In the lab, unstrained SnSe (Pnma) shows a band gap of 0.9 eV (indirect).
Q: What does HSE06 hybrid DFT give for α-SnSe (Pnma) (+6.75% shear strain between [100] and [001])?
A: The calculated Eg is 1.01 eV.

Task: estimate the AK13 result for orthorhombic In₂GaAlN₄ (Amm2) (-0.5% [100] uniaxial strain).
Answer: calculated Eg 1.45 eV